Calculated properties

compound; symmetry; case; theory; Debye temperature Θ_D from the average sound velocity [K]
WVN₂; P6̄m2, hexagonal; -; DFT-PBEsol; 714.6
RuNiAl₂; P4/mmm, tetragonal; -; DFT-PBEsol; 558.5
RuCuAl₂; P4/mmm, tetragonal; -; DFT-PBEsol; 509.1
RuCoSi; F4̄3m, cubic; -; DFT-PBEsol; 332.9
TiIrAl; I4mm, tetragonal; -; DFT-r2SCAN; 395.4
KYS₂; R3̄m, rhombohedral; biaxially strained by -0.75% in the (0001) plane; DFT-PBEsol; 350.0
HfAl₃B₈; P6/mmm, hexagonal; -; PET-OMAD-S (machine-learned potential); 742.5
BSb; F-43m; -; PET-OMAD-S (machine-learned potential); 426.8
RuW₂MoC₄; Pmm2, orthorhombic; -; DFT-r2SCAN; 679.4
Ti₂RuMo; P4/mmm, tetragonal; -; DFT-PBEsol; 429.2
CaPd; Pm3̄m, cubic; lattice fixed to that of CaCd; DFT-PBE; 172.1
ZrVN₂; R3̄m, rhombohedral; -; DFT-PBEsol; 744.0
Ti₂Pt₂GeSi; P4̄m2, tetragonal; -; DFT-PBEsol; 349.0
TiTaC₂; P4/mmm, tetragonal; -; DFT-PBEsol; 719.1
RuRh; P3̄m1, trigonal; -; DFT-PBEsol; 488.6
GaAl₂N₃; P3m1, trigonal; -; DFT-PBEsol; 774.2
TaNbC2; P-6m2; -; DFT-r2SCAN; 489.1
BaMg₂As₂; C2/m, monoclinic; -; PET-OMAD-S (machine-learned potential); 307.0
ε-TiH2; I4/mmm; at 12 GPa; DFT-PBEsol; 544.3
MgCdSe₂; P3m1, trigonal; -; DFT-PBEsol; 200.1
TiMo₂Al; P4/mmm, tetragonal; -; DFT-r2SCAN; 449.9
Pb₃STe₂; P3̄m1, trigonal; -; DFT-PBEsol; 195.6
NiCuAl₂; P4/mmm, tetragonal; -; DFT-r2SCAN; 512.7
B₂AlP₂Sb; P3m1, trigonal; -; DFT (LDA); 576.9